Computed values

TiSi2 (Fddd), interstitial S, with a the shortest axis and c the longest / DFT-r2SCAN (remark: a host atom left its site as it relaxed) / relaxation volume (192-site supercell): 17.6 Å³ / distance from the defect atom to the nearest Si atom: 2.18 Å